- gas-phase electron-impact dissociative ionization YH + e⁻ → H⁺ + Y + 2e⁻: r²SCAN-D4//ωB97X-D3(BJ) (remark: not checked against measurements; an atom's spin-orbit lowering may be too small) thermodynamic threshold (T = 0 K) 16.11 eV
- gas-phase dissociative electron attachment e⁻ + TiCp(NMe2) → TiCp⁻ + NMe2: ωB97M-V//ωB97X-D3(BJ) (remark: not checked against measurements; a ground state's spin is unsure) thermodynamic threshold (T = 0 K) 3.13 eV
- gas-phase dissociative electron attachment e⁻ + Nb(NtBu)H3 → Nb(NtBu)H2⁻ + H: CCSD(T)//ωB97X-D3(BJ) (remark: not checked against measurements; some of this molecule's thresholds have a large triples correction) thermodynamic threshold (T = 0 K) 2.01 eV
- dissociative attachment of a free electron to CoH₂F (gas phase, products CoH₂⁻ and F): ωB97M-V//ωB97X-D3(BJ) (remark: not checked against measurements; unsure, as CCSD(T) disagrees; a ground state's spin is unsure; a species has a lower, rearranged form) thermodynamic threshold (T = 0 K) 1.80 eV
- gas-phase dissociative electron attachment e⁻ + HfI(NMe2)2 → Hf(NMe2)2 + I⁻: r²SCAN-D4//ωB97X-D3(BJ) (remark: not checked against measurements) thermodynamic threshold (T = 0 K) 1.12 eV
- gas-phase dissociative ionization e⁻ + AgMe → Ag + CH3⁺ + 2 e⁻: PBE0-D3(BJ)//ωB97X-D3(BJ) (remark: not checked against measurements) thermodynamic threshold (T = 0 K) 11.72 eV
- dissociative electron ionisation of an isolated GeH(OH)₃ molecule giving neutral Ge(OH)₃, H⁺ and 2 outgoing electrons: CCSD(T)//ωB97X-D3(BJ) (remark: not checked against measurements) thermodynamic threshold (T = 0 K) 17.20 eV
- Ir⁺ production in the gas phase through e⁻ + IrF → Ir⁺ + F + 2e⁻: B2GP-PLYP-D3(BJ)//ωB97X-D3(BJ) (remark: not checked against measurements; includes a large, rough spin-orbit shift; a ground state's spin is unsure) thermodynamic threshold (T = 0 K) 12.80 eV
- the gas-phase ion-pair formation e⁻ + ReI2 → ReI⁺ + I⁻ + e⁻: ωB97M-V//ωB97X-D3(BJ) (remark: not checked against measurements) thermodynamic threshold (T = 0 K) 7.93 eV
- dissociative ionization of gas-phase TeO₂F₂ by electron impact to give TeOF₂⁺ + O + 2e⁻: r²SCAN-D4//ωB97X-D3(BJ) (remark: not checked against measurements) thermodynamic threshold (T = 0 K) 12.93 eV
- gas-phase DEA pathway of Ta(SH)₃ with Ta(SH)₂⁻ as the ionic fragment and SH as the neutral fragment: PBE0-D3(BJ)//ωB97X-D3(BJ) (remark: not checked against measurements; a ground state's spin is unsure; the neutral has a lower form) thermodynamic threshold (T = 0 K) 2.62 eV
- gas-phase ion-pair formation e⁻ + Sn(OH)(acac) → Sn(OH)⁺ + acac⁻ + e⁻, acac: acetylacetonato: PBE0-D3(BJ)//ωB97X-D3(BJ) (remark: not checked against measurements) thermodynamic threshold (T = 0 K) 7.90 eV
- the gas-phase ion-pair formation e⁻ + HtBu-amd → (CH3)3CNHC(CH2)NC(CH3)3⁺ (rearranged) + H⁻ + e⁻, parent molecule: N,N'-di-tert-butylacetamidine: ωB97M-V//ωB97X-D3(BJ) (remark: not checked against measurements) thermodynamic threshold (T = 0 K) 9.07 eV
- dissociative attachment of a free electron to InFBr₂ (gas phase, products InFBr⁻ and Br): PBE0-D3(BJ)//ωB97X-D3(BJ) (remark: not checked against measurements) thermodynamic threshold (T = 0 K) -0.06 eV
- dissociative electron capture by gaseous PtOCl to give PtO + Cl⁻: r²SCAN-D4//ωB97X-D3(BJ) (remark: not checked against measurements; a ground state's spin is unsure) thermodynamic threshold (T = 0 K) -0.05 eV
- dissociative ionization of gas-phase RhCl₂(OH) by electron impact to give RhCl(OH)⁺ + Cl + 2e⁻: PBE0-D3(BJ)//ωB97X-D3(BJ) (remark: not checked against measurements; a ground state's spin is unsure) thermodynamic threshold (T = 0 K) 11.99 eV